fluorinated monoclinic HfO2(-111), with 18.3 F per nm², reaction Hf* + F* + CH3COOH(g) → Hf(CH3COO)* + HF(g) at a top Hf atom (originally bonded to already come out onto the surface, 6.3 Å from its site, and has 6 F), in a rebuilt form of the surface, 1.31 nm² cell; RPBE//r²SCAN+rVV10 (remark: not checked against measurements; a state may be metastable; the surface has many rebuilt forms, and lower ones may exist; the surface is metastable, as it has a lower form); reaction energy of the ligand's uptake: 1.09 eV
β-ZrF4(100), reaction Zr(HCOO)* + F* + HCOOH(g) → Zr(HCOO)2* + HF(g) at a top Zr atom (originally bonded to 6 F), 1.54 nm² cell; RPBE//r²SCAN+rVV10 (remark: not checked against measurements); reaction energy of the ligand's uptake: 0.67 eV
LiF(100), reaction Li* + F* + Zn(C2H5)2(g) → Li(C2H5)* + ZnF(C2H5)(g) at a top Li atom (originally bonded to 5 F), 1.18 nm² cell; RPBE//r²SCAN+rVV10 (remark: not checked against measurements); reaction energy of the ligand's uptake: 2.68 eV
(0001) facet of LaF₃, reaction La(CO)* + CO(g) → La(CO)2* at a top La atom (originally bonded to 9 F), periodic surface cell, 1.33 nm² in area; RPBE//r²SCAN+rVV10 (remark: not checked against measurements; a state may be metastable); reaction energy of the ligand's uptake: 3.31 eV
(111) facet of BaF₂, reaction Ba* + F* + Al(CH3)3(g) → Ba(CH3)* + AlF(CH3)2(g) at a top Ba atom (originally bonded to 7 F), periodic surface cell, 1.48 nm² in area; ωB97M-V//r²SCAN+rVV10 (remark: not checked against measurements); reaction energy of the ligand's uptake: 0.99 eV
YF3(010), reaction Y* + pyridine(g) → Y(py)* (py = pyridine) at a top Y atom (originally bonded to 8 F), 1.66 nm² cell; ωB97M-V//r²SCAN+rVV10 (remark: not checked against measurements); reaction energy of the ligand's uptake: -1.15 eV
amorphous Al₂O₃ with 7.2×10¹⁴ F atoms/cm², reaction Al* + F* + Sn(acac)2(g) → Al(acac)* + SnF(acac)(g) at a top Al atom (originally bonded to 2 O and 2 F), periodic surface cell, 1.11 nm² in area; r²SCAN+rVV10 (remark: not checked against measurements; one patch of a glass that a learned potential made; the surface is metastable, as it has a lower form); reaction energy of the ligand's uptake: -0.94 eV
fluorinated (010)-oriented beta-phase Ga₂O₃, fluorine areal density 11.6×10¹⁴ cm⁻², reaction Ga(Me2amd)2* + F* + H(Me2amd)(g) → Ga(Me2amd)3* + HF(g) (Me2amd = N,N'-dimethylacetamidinate) at a top Ga atom (originally bonded to 3 F and 2 O), periodic surface cell, 1.37 nm² in area; rev-vdW-DF2//r²SCAN+rVV10 (remark: not checked against measurements; a state is an ion pair, not a neutral adsorbed molecule; a state may be metastable; the surface is metastable, as it has a lower form); reaction energy of the ligand's uptake: 0.19 eV
CoCl2(10-14), reaction Co* + NMe3(g) → Co(NMe3)* at a top Co atom (originally bonded to 5 Cl), 1.49 nm² cell; r²SCAN+rVV10 (remark: not checked against measurements); reaction energy of the ligand's uptake: -1.17 eV
amorphous SiO₂ with 4.1×10¹⁴ F atoms/cm², reaction Si* + F* + C2H6(g) → Si(C2H5)* + HF(g) at a top Si atom (originally bonded to 3 O and 1 F), periodic surface cell, 1.45 nm² in area; HSE06-D3(BJ)//r²SCAN+rVV10 (remark: not checked against measurements; one patch of a glass that a learned potential made); reaction energy of the ligand's uptake: 1.30 eV
(011̄2) facet of InF₃, reaction In(acac)* + F* + Hacac(g) → In(acac)2* + HF(g) at a top In atom (originally bonded to 6 F), periodic surface cell, 1.17 nm² in area; HSE06-D3(BJ)//r²SCAN+rVV10 (remark: not checked against measurements; a state may be metastable; crowded by its periodic images); reaction energy of the ligand's uptake: 0.06 eV
(111) crystal plane of beta-phase PbF₂, as a surface, reaction Pb* + F* + Sn(acac)2(g) → Pb(acac)* + SnF(acac)(g) at a top Pb atom (originally bonded to 7 F), periodic surface cell, 1.35 nm² in area; ωB97M-V//r²SCAN+rVV10 (remark: not checked against measurements); reaction energy of the ligand's uptake: -0.32 eV